| compound | symmetry | case | method | ideal work of separation (rigid, fully separated) [J/m²] |
|---|---|---|---|---|
| cubic iridium (Ir) | Fm-3m, cubic | cleavage along a (111) plane doped with Os at Ir sites, Γ_Os = 3.91 nm⁻² (1 per 4 primitive 2D cells), cell charge q = 0, cleaved between atomic planes spaced by 2.22 Å | r²SCAN | 5.346 |